| Formula | Case | Functional | Remark | Result |
|---|---|---|---|---|
| H-terminated Si(001)-(2×1) except at the reaction site | reaction Ge2H6(g) → GeH3* + GeH3* (dissociative adsorption) at the two atoms of one dimer (bare Ge and bare Ge), 2.36 nm² surface cell | r2SCAN+rVV10 | not checked against measurements | adsorption energy before reaction (negative if bound) -0.50 eV; reaction energy (from the separated reactants to the product) -2.24 eV |
| H/InN(0001) | reaction SiH4(g) + H* → SiH3* + H2(g) (exchange with a surface group; the molecule's Si atom gives one of its own H atoms to the leaving group, and takes the surface's) at a surface In atom, H adatoms at 0.75 per surface atom, 1.30 nm² cell | HSE06-D3(BJ)//r2SCAN+rVV10 | not checked against measurements | adsorption energy before reaction (negative if bound) -0.60 eV; reaction energy (from the separated reactants to the separated products) -0.46 eV; reaction energy (from the separated reactants to the adsorbed products, before desorption) -0.66 eV; desorption energy of the gaseous product 0.20 eV |
| α-AlF3(01-12) with one extra AlF3 formula unit | ligand transfer F* + AlCl(CH3)2 → CH3* + AlFCl(CH3), which hands CH3 to the added Al atom (originally bonded to 5 F; already with 2 CH3 in place of as many F), 1.92 nm² surface cell | RPBE//r2SCAN+rVV10 | not checked against measurements | adsorption energy before reaction (negative if bound) -0.91 eV |
| otherwise H-terminated Si(001)-(2×1) with rebonded SB steps | reaction SiH2Cl2(g) → SiHCl2* + H* (dissociative adsorption) at the two atoms of the upper terrace's last dimer (bare Si and bare Si), 4.73 nm² surface cell | HSE06-D3(BJ)//r2SCAN+rVV10 with a CCSD(T) cluster correction | not checked against measurements | adsorption energy before reaction (negative if bound) -0.39 eV; reaction energy (from the separated reactants to the product) -2.32 eV |
| hydroxylated α-Al2O3(0001) with 15.3 bridging OH/nm² | reaction O-H* + TiCl4 → O-TiCl3* + HCl (first ligand exchange), 1.37 nm² surface cell | RPBE//r2SCAN+rVV10 | not checked against measurements | adsorption energy before reaction (negative if bound) 0.35 eV; reaction energy (from the separated reactants to the separated products) 0.45 eV; reaction energy (from the separated reactants to the separated products, at the best site found) -0.14 eV; reaction energy (from the separated reactants to the adsorbed products, before desorption) 0.35 eV; desorption energy of the gaseous product 0.10 eV |
| hydroxylated HfO2 (monoclinic) (-111), 2.3 terminal + 2.3 bridging OH/nm^2 | reaction O-H* + SiPh(OMe)3 → O-SiPh(OMe)2* + MeOH (first ligand exchange), 1.31 nm² surface cell | HSE06-D3(BJ)//r2SCAN+rVV10 | not checked against measurements | adsorption energy before reaction (negative if bound) -2.46 eV; reaction energy (from the separated reactants to the separated products) -2.27 eV; reaction energy (from the separated reactants to the adsorbed products, before desorption) -3.42 eV; desorption energy of the gaseous product 1.15 eV |
| bare GaN(11-20) | reaction Mg(C5H5)2(g) → MgC5H5* + C5H5* (dissociative adsorption; MgC5H5 goes to the Ga atom and C5H5 to the N atom) at two top atoms that surface each other across a trough (bare Ga and bare N), 1.14 nm² surface cell | r2SCAN+rVV10 | not checked against measurements | adsorption energy before reaction (negative if bound) -1.88 eV |
| TiN(111), with a full layer of NH in the places of the next N | reaction N-H* + TiCl4 → N-TiCl3* + HCl (first ligand exchange), 0.93 nm² surface cell | rev-vdW-DF2//r2SCAN+rVV10 | not checked against measurements | adsorption energy before reaction (negative if bound) -0.89 eV; reaction energy (from the separated reactants to the separated products) -0.41 eV; reaction energy (from the separated reactants to the separated products, at the best site found) -0.69 eV; reaction energy (from the separated reactants to the adsorbed products, before desorption) -0.80 eV; desorption energy of the gaseous product 0.39 eV |
| hydroxylated α-cristobalite SiO2(101) with 4.9 single silanols per nm² | reaction O-WF5* + AlEt3 → O-WEtF4* + AlEt2F (ligand swap with a co-reactant; following O-H* + WF6 → O-WF5* + HF; the grafted W is bonded to one O of the surface), 1.63 nm² surface cell | RPBE//r2SCAN+rVV10 | not checked against measurements | adsorption energy before reaction (negative if bound) -0.03 eV; reaction energy (from the separated reactants to the separated products) -0.22 eV; reaction energy (from the separated reactants to the separated products, at the best site found) -0.20 eV; reaction energy (from the separated reactants to the adsorbed products, before desorption) -0.16 eV; desorption energy of the gaseous product -0.06 eV |
| otherwise H-covered Ge(001)-2×1 | reaction Ge2H6(g) → Ge2H5* + H* (dissociative adsorption) at the two atoms of one dimer (bare Ge and bare Ge), 2.56 nm² cell | HSE06-D3(BJ)//r2SCAN+rVV10 | not checked against measurements | adsorption energy before reaction (negative if bound) -0.73 eV; reaction energy (from the separated reactants to the product) -2.20 eV |
| otherwise H-passivated 4H-SiC(000-1) surface with bilayer-high steps | reaction SiH2Cl2(g) → SiH2Cl* + Cl* (dissociative adsorption; SiH2Cl goes to the C atom and Cl to the Si atom) at an atom of a step's edge and a top atom bonded to it (bare Si and bare C), 2.62 nm² surface cell | HSE06-D3(BJ)//r2SCAN+rVV10 | not checked against measurements | adsorption energy before reaction (negative if bound) -0.68 eV; reaction energy (from the separated reactants to the product) -3.65 eV |
| bare hexagonal La2O3(0001) | etch step HBr(g) → Br (on 2 La) + H (on 1 O) (HBr splitting its H-Br bond, starting over La and O), 1.20 nm² cell | r2SCAN+rVV10 | not checked against measurements | adsorption energy before reaction (negative if bound) -0.32 eV; reaction energy (from the separated reactants to the product) -2.11 eV |
| (0001) face of beta-Si3N4 bearing 6.0 fluorine atoms and 6.0 NH groups per square nanometer | etch step (*N)2(*NH)SiF + HCl(g) → (*N)2SiClF···*NH2 (HCl adding across the Si-N back bond (to *NH)), 1.50 nm² surface cell | r2SCAN+rVV10 | not checked against measurements | adsorption energy before reaction (negative if bound) -0.27 eV; reaction energy (from the separated reactants to the product) 0.75 eV |
| bare amorphous InGaZnO4 | etch step HF(g) → F (on 1 Zn) + H (on 1 O) (HF splitting its H-F bond, starting over Zn and O), 1.16 nm² cell | ωB97M-V//r2SCAN+rVV10 | not checked against measurements; one patch of a glass that a learned potential made | adsorption energy before reaction (negative if bound) -0.54 eV; reaction energy (from the separated reactants to the product) -1.70 eV; energy of the same dissociation (from the separated reactants to its lowest product found, which may be bonded otherwise than in the equation) -1.81 eV |
| β-Ga2O3(010), bare | reaction Hf(NMe2)4 → Hf(NMe2)3* + NMe2* (dissociative adsorption), 1.37 nm² surface cell | HSE06-D3(BJ)//r2SCAN+rVV10 | not checked against measurements | adsorption energy before reaction (negative if bound) -5.07 eV; reaction energy (from the separated reactants to the product) -6.62 eV; reaction energy (from the separated reactants to the product, at the best site found) -6.81 eV |
| hydroxylated wurtzite ZnO(0001) (5.6 bridging OH nm⁻²) | reaction O-H* + Sn(OMe)4 → O-Sn(OMe)3* + MeOH (first ligand exchange), 1.08 nm² surface cell | rev-vdW-DF2//r2SCAN+rVV10 | not checked against measurements; other bonds change too; the polar slab has an unscreened field | adsorption energy before reaction (negative if bound) -2.83 eV |
| clean AlAs(110) | reaction Al(CH3)3(g) → Al(CH3)2* + CH3* (dissociative adsorption; Al(CH3)2 goes to the As atom and CH3 to the Al atom) at two bonded surface atoms (bare Al and bare As), 1.36 nm² cell | ωB97M-V//r2SCAN+rVV10 | not checked against measurements | adsorption energy before reaction (negative if bound) -1.60 eV; reaction energy (from the separated reactants to the product) -1.71 eV |
| GaF3(01-12), fivefold site | ligand transfer F* + TiCl4 → Cl* + TiFCl3, which hands Cl to a top Ga atom (originally bonded to 5 F), 2.01 nm² surface cell | rev-vdW-DF2//r2SCAN+rVV10 | not checked against measurements | adsorption energy before reaction (negative if bound) -1.23 eV; reaction energy (from the separated reactants to the adsorbed products, before desorption) -0.70 eV |